Calculated properties

We ran DFT-PBE on Ga<sub>3</sub>AlN<sub>2</sub>Sb<sub>2</sub> [Pmm2] and found that its density is 5.484 g/cm³, its mean distance to the nearest neighbour is 2.177 Å, its lattice constant a is 3.283 Å, its lattice constant b is 4.054 Å, its lattice constant c is 11.55 Å and its mean distance from the N site to its 4 nearest neighbours is 2.048 Å.
When Co2AgTi [P-6m2] is calculated with DFT-PBE, the density is 8.106 g/cm³, the mean distance to the nearest neighbour is 2.545 Å, the lattice constant a is 2.792 Å, the lattice constant c is 8.303 Å and the mean distance from the Ti site to its 12 nearest neighbours is 2.627 Å.
When SnFCl [P4/nmm] is calculated with DFT-PBEsol, the density is 5.062 g/cm³, the mean distance to the nearest neighbour is 2.646 Å, the lattice constant a is 3.966 Å, the lattice constant c is 7.222 Å and the mean distance from the Sn site to its 4 nearest neighbours is 2.473 Å.
We ran DFT-PBEsol on PbCd<sub>4</sub>S<sub>5</sub> [I4/mmm] and found that its density is 6.473 g/cm³, its mean distance to the nearest neighbour is 2.680 Å, its lattice constant a is 3.914 Å, its lattice constant c is 27.37 Å and its mean distance from the Cd site to its 6 nearest neighbours is 2.747 Å.
When Y<sub>2</sub>Sc<sub>2</sub>GaN<sub>5</sub> [R3m] is calculated with DFT-PBE, the density is 5.438 g/cm³, the mean distance to the nearest neighbour is 2.299 Å, the lattice constant a is 3.297 Å, the lattice constant c is 39.65 Å and the mean distance from the Ga site to its 6 nearest neighbours is 2.240 Å.
We ran DFT (r2SCAN) on cubic perovskite PbSnO3 [Pm-3m] and found that its density is 9.136 g/cm³, its mean distance to the nearest neighbour is 2.209 Å, its lattice constant a is 4.081 Å and its mean distance from the Pb site to its 12 nearest neighbours is 2.886 Å. As measured, PbSnO3 (phase not stated) has a density of 8.1 g/cm³.
When Mn [Fm-3m] is calculated with DFT-PBE (remark: doubtful), the density is 8.437 g/cm³, the mean distance to the nearest neighbour is 2.482 Å, the lattice constant a is 3.510 Å and the mean distance from the Mn site to its 12 nearest neighbours is 2.482 Å. In experiments on Mn (bcc), the density is 7.44 g/cm³ (293 K).
When Ca<sub>3</sub>Zr<sub>3</sub>Sn<sub>2</sub>C<sub>2</sub> [P-4m2] is calculated with DFT-PBEsol, the density is 5.303 g/cm³, the mean distance to the nearest neighbour is 2.498 Å, the lattice constant a is 4.681 Å, the lattice constant c is 9.366 Å and the mean distance from the Ca site to its 2 nearest neighbours is 2.389 Å.
We ran DFT (r2SCAN) on cubic K<sub>3</sub>Bi (+2% strain applied along the [110] axis) and found that its density is 3.368 g/cm³, its mean distance to the nearest neighbour is 3.723 Å, its shortest distance from Bi to its first shell of neighbours is 3.721 Å, its longest distance from Bi to its first shell of neighbours is 3.757 Å and its mean transverse strain is -0.529 %. In experiments on unstrained K3Bi (hexagonal, P63/mmc), the density is 2.98 g/cm³ (calculated (X-ray) density).
When LaLuAl<sub>2</sub>O<sub>6</sub> [R32] is calculated with DFT (r2SCAN), the density is 7.378 g/cm³, the mean distance to the nearest neighbour is 1.980 Å, the lattice constant a is 5.303 Å, the lattice constant c is 12.86 Å and the mean distance from the Lu site to its 3 nearest neighbours is 2.243 Å.
When rock-salt HgSe [Fm-3m] is calculated with DFT-PBEsol, the density is 10.13 g/cm³, the mean distance to the nearest neighbour is 2.841 Å, the lattice constant a is 5.681 Å and the shortest distance from Hg to another atom is 2.841 Å. Measurements on HgSe (F-43m) find a density of 8.25 g/cm³ (300 K).
When PbGe [I-4m2] is calculated with DFT-PBEsol, the density is 9.316 g/cm³, the mean distance to the nearest neighbour is 2.917 Å, the lattice constant a is 5.616 Å, the lattice constant c is 3.163 Å and the mean distance from the Pb site to its 6 nearest neighbours is 2.999 Å.